DFT results

With PBEsol, we obtain for tetragonal FeIr8 [I4/mmm] (biaxial ε_∥ = +3%, (001) plane) a net magnetic moment μ of 0.18 μB/atom.